With HSE06, we obtain for fluorine substituting for oxygen in amorphous InGaZnO4 generated with a cooling rate of 3 K/ps (O site, original bond lengths Zn–O 2.02 Å, In–O 2.07 Å, Zn–O 2.10 Å, In–O 2.12 Å) (remark: a learned potential made the glass; not checked against measurements; one site in one model; the ion has left its site, so it's more like an interstitial near a neutral vacancy) a (+1/-1) thermodynamic transition level below the conduction band edge of -0.72 eV.